monoclinic HfO2 in P21/c, Rh on Hf's site, charge -2, spin 1/2, about C1 symmetry, nucleus: O with 3 Hf at 2.08 to 2.14 Å, 2.54 Å from the atom with the most spin by DD-PBE0 on HSE06 geometries -> isotropic ¹⁷O hyperfine coupling a -37.8 MHz, axial ¹⁷O hyperfine coupling b (A∥ = a + 2b) -4.82 MHz, net spin on the atom (in its Voronoi cell) 0.039 electrons
theta-Al$_2$O$_3$, hafnium at the aluminum position adjacent to magnesium at the aluminum position, charge +1, spin 1/2, on the Al site with 6 O at a mean 1.93 Å and the Al site with 6 O at a mean 1.93 Å, about C1 symmetry, nucleus: O with 3 Al at 1.77 to 1.87 Å, 2.6 Å from the atom with the most spin by r2SCAN on HSE06 geometries (remark: HSE06, which gave the structure, may spread the hole too far; in a test radical the isotropic part was over 25% off the all-electron value) -> isotropic ¹⁷O hyperfine coupling a -14.9 MHz, axial ¹⁷O hyperfine coupling b (A∥ = a + 2b) -14.1 MHz
HfZrO$_4$ in Pc, lanthanum at the hafnium position adjacent to tantalum at the hafnium position, polar orthorhombic phase, Hf and Zr in alternate (001) planes, charge -1, spin 1/2, about C1 symmetry, nucleus: O with 1 Ta at 1.97 Å, 1 Zr at 2.08 Å and 1 La at 2.40 Å, 1.97 Å from the atom with the most spin by r2SCAN on HSE06 geometries (remark: in a test radical the isotropic part was over 25% off the all-electron value) -> isotropic ¹⁷O hyperfine coupling a -0.43 MHz, axial ¹⁷O hyperfine coupling b (A∥ = a + 2b) -4.20 MHz
monoclinic ZrO$_2$, magnesium at the zirconium position adjacent to an oxygen vacancy, charge -1, spin 1/2, on the O site with 3 Zr at a mean 2.09 Å, about C1 symmetry, nucleus: O with 2 Zr at 2.00 to 2.03 Å and 1 Mg at 2.13 Å, 3.62 Å from the atom with the most spin by DD-PBE0 on HSE06 geometries -> isotropic ¹⁷O hyperfine coupling a -10.8 MHz, axial ¹⁷O hyperfine coupling b (A∥ = a + 2b) -1.82 MHz, quadrupole coupling eQVzz/h of ¹⁷O 0.95 MHz, net spin on the atom (in its Voronoi cell) 0.028 electrons
β-Ga$_2$O$_3$, magnesium at the gallium position adjacent to zinc at the gallium position, charge 0, spin 1, on the Ga site with 4 O at a mean 1.84 Å and the Ga site with 6 O at a mean 2.00 Å, about C1 symmetry, nucleus: O with 1 Ga at 1.89 Å, 1 Zn at 1.98 Å and 1 Mg at 2.07 Å, with the most spin by DD-PBE0 on HSE06 geometries (remark: the ground state is unsure) -> isotropic ¹⁷O hyperfine coupling a -30.3 MHz, axial ¹⁷O hyperfine coupling b (A∥ = a + 2b) -61.9 MHz, quadrupole coupling eQVzz/h of ¹⁷O -12.2 MHz, net spin on the atom (in its Voronoi cell) 0.807 electrons